First-principles data

harmonic transition-state theory on rev-vdW-DF2 gives CHC(O)CCO* → CHC(C)O* + CO* on Ir(211) (remark: this method missed its lab check on barriers) a log10 of the forward rate constant in s⁻¹ (200 °C) of 8.3, a log10 of the forward rate constant in s⁻¹ (300 °C) of 9.2, a log10 of the forward rate constant in s⁻¹ (400 °C) of 9.9 and a log10 of the backward rate constant in s⁻¹ (300 °C, per site at unit coverages) of -6.8.